Calculated properties

a-InGaO (In:Ga = 2:1), In atom (neighbours O at 2.10, 2.14, 2.16, 2.16, 2.18 and 2.24 Å; nearest metal Ga at 3.07 Å), non-defective cell, melt-quench realization 3 by HSE06 ΔSCF on r2SCAN geometries (remark: not checked against measurements; a learned potential made the glass) -> core-level In 3d binding-energy shift (relative to its element's mean in the defect-free film) -0.36 eV
amorphous indium gallium zinc oxide with an atomic ratio of In:Ga:Zn = 5:1:3, metal atom (of those within 4 Å) whose 1s level changes most at interstitial H (charge +1) by HSE06 ΔSCF on r2SCAN geometries (remark: not checked against measurements; a learned potential made the glass; without the cell's charged background, about 0.2 eV higher per unit of positive charge; some sites aren't minima in HSE06; some sites include a lasting rearrangement of the glass) -> core-level In 3d binding-energy shift (relative to its element's mean in the defect-free film, mean over 14 sites where that is In) 0.24 eV, core-level In 3d binding-energy shift (relative to its element's mean in the defect-free film, lowest of 14 sites where that is In) -0.24 eV, core-level In 3d binding-energy shift (relative to its element's mean in the defect-free film, highest of 14 sites where that is In) 0.82 eV, core-level In 3d binding-energy shift (relative to its element's mean in the defect-free film, mean over the 9 sites where it's bonded to 5 O) 0.29 eV, core-level In 3d binding-energy shift (relative to its element's mean in the defect-free film, mean over the 5 sites where it's bonded to 6 O) 0.15 eV, core-level Zn 2p binding-energy shift (relative to its element's mean in the defect-free film, mean over 8 sites where that is Zn) 0.14 eV
amorphous indium gallium zinc oxide with an atomic ratio of In:Ga:Zn = 3:2:1, In atom (with a share of the trapped electrons; neighbours O at 2.11, 2.13, 2.14, 2.16 and 2.46 Å; nearest metal In at 2.96 Å; 2.21 Å from the defect) at an O vacancy with one H 2.0 Å away (charge -1; as H on metal; the missing O was bonded to 3 In and 1 Ga; the metals nearest to the vacant site are Ga at 1.8 Å, In at 1.8 Å, In at 2.2 Å, In at 2.4 Å and Ga at 3.8 Å) by r2SCAN ΔSCF (remark: not checked against measurements; a learned potential made the glass; it may ionize in a larger cell; metals trap two of the electrons, and in HSE06 such forms are almost never as stable as charge +1; without the cell's charged background, about 0.2 eV higher per unit of positive charge) -> core-level In 3d binding-energy shift (relative to its element's mean in the defect-free film) -0.40 eV
amorphous In-Ga-Zn oxide (In:Ga:Zn = 2:1:3), In atom (with a share of the trapped electrons; neighbours O at 2.16, 2.17 and 2.19 Å; nearest metal Zn at 2.62 Å; 4.66 Å from the defect) at interstitial H (charge -1; as a hydroxyl; nearest metals Zn at 2.1 Å, Zn at 2.3 Å, Zn at 2.4 Å, In at 2.5 Å and In at 2.7 Å) by r2SCAN ΔSCF (remark: not checked against measurements; a learned potential made the glass; the structure isn't a minimum in HSE06; metals trap two of the electrons, and in HSE06 such forms are almost never as stable as charge +1; includes a lasting rearrangement of the glass; without the cell's charged background, about 0.2 eV higher per unit of positive charge) -> core-level In 3d binding-energy shift (relative to its element's mean in the defect-free film) -0.21 eV
amorphous In-Ga oxide (In:Ga = 3:1), In atom (with a share of the trapped electrons; neighbours O at 2.06, 2.08, 2.20 and 2.24 Å; nearest metal In at 3.01 Å; 1.96 Å from the defect) at an O vacancy (charge 0; the missing O was bonded to 3 In and 1 Ga; nearest metals In at 1.7 Å, In at 2.0 Å, Ga at 2.4 Å, In at 2.7 Å and In at 3.6 Å) by LAK ΔSCF on r2SCAN geometries (remark: not checked against measurements; a learned potential made the glass) -> core-level In 3d binding-energy shift (relative to its element's mean in the defect-free film) -0.45 eV
a-InZnO (In:Zn = 2:1), In atom (neighbours O at 2.07, 2.11, 2.21 and 2.24 Å; H at 1.75 Å; nearest metal Zn at 3.25 Å; 1.75 Å from the defect) at an O vacancy holding two H (charge 0; as two H on metals; the missing O was bonded to 4 In; nearest metals In at 2.1 Å, In at 2.3 Å, In at 2.4 Å, In at 2.8 Å and Zn at 3.7 Å) by LAK ΔSCF on r2SCAN geometries (remark: not checked against measurements; a learned potential made the glass) -> core-level In 3d binding-energy shift (relative to its element's mean in the defect-free film) 0.04 eV
amorphous In-Zn oxide (In:Zn = 5:1), In atom (neighbours O at 2.02, 2.05, 2.11, 2.22 and 2.23 Å; nearest metal In at 3.26 Å; 2.85 Å from the defect) at interstitial H (charge +1; as a hydroxyl; nearest metals In at 2.6 Å, In at 2.8 Å, In at 2.9 Å, In at 2.9 Å and In at 3.1 Å) by r2SCAN ΔSCF (remark: not checked against measurements; a learned potential made the glass; without the cell's charged background, about 0.2 eV higher per unit of positive charge) -> core-level In 3d binding-energy shift (relative to its element's mean in the defect-free film) 0.29 eV
amorphous In-Ga-Zn oxide (In:Ga:Zn = 5:1:6), In atom (with a share of the trapped electrons; neighbours O at 2.06, 2.13, 2.25 and 2.27 Å; nearest metal Zn at 3.18 Å; 1.96 Å from the defect) at an O vacancy with one H 3.2 Å away (charge -1; as H on metal; the missing O was bonded to 1 In, 1 Ga and 1 Zn; the metals nearest to the vacant site are In at 1.7 Å, In at 2.0 Å, In at 2.3 Å, Zn at 2.3 Å and Zn at 3.7 Å) by HSE06 ΔSCF on r2SCAN geometries (remark: not checked against measurements; a learned potential made the glass; the structure isn't a minimum in HSE06; metals trap two of the electrons, and in HSE06 such forms are almost never as stable as charge +1; without the cell's charged background, about 0.2 eV higher per unit of positive charge) -> core-level In 3d binding-energy shift (relative to its element's mean in the defect-free film) -0.41 eV